DFT results

An ordered monolayer of the sulfonic acid C18H38O3S (R-SO3H → RSO3* + ½ H2, R = octadecyl) on clean Pt(111) (4.28 molecules per nm², 2 per cell) was studied in rev-vdW-DF2 (remark: this kind of calculation missed its lab check; such tilts were far too large; includes a rearrangement of the surface), where its mean θ_tilt (tail axis to surface normal) equals 42 °. An ordered monolayer of the amine C4H11N (R-NH2 → RNH2*, R = butyl) on bare β-Ga₂O₃(010) (4.37 molecules per nm², 3 per cell) was studied in rev-vdW-DF2 (remark: this kind of calculation missed its lab check; such tilts were far too large; includes a rearrangement of the surface), where its mean θ_tilt (tail axis to surface normal) equals 51 °. An ordered monolayer of the alkyne C8H6 (R-C≡CH → RCC* + ½ H2, R = phenyl) on clean Au(111) (4.58 molecules per nm², 2 per cell) was studied in rev-vdW-DF2 (remark: this kind of calculation missed its lab check; such tilts were far too large; without the herringbone reconstruction), where its mean θ_tilt (tail axis to surface normal) equals 18 °. Within rev-vdW-DF2, an ordered monolayer of the carboxylic acid C12H24O2 (R-COOH → RCOO* + H*, R = undecyl, H* on a surface anion) on unpassivated (110) face of rutile-structured TiO₂ (5.23 molecules per nm², 2 per cell) (remark: this kind of calculation missed its lab check; sensitive to the slab's thickness; such tilts were far too large; not every molecule is bonded to the surface; protons moved, so the layer isn't quite the equation's product) is found to have a mean θ_tilt (tail axis to surface normal) of 26 °.